| formula | method | remark | thermochemical onset at 0 K [eV] |
|---|---|---|---|
| gas-phase dissociative ionization e⁻ + TeH(tBu) → Te(tBu)⁺ + H + 2 e⁻ | B2GP-PLYP-D3(BJ)//ωB97X-D3(BJ) | not checked against measurements | 10.54 |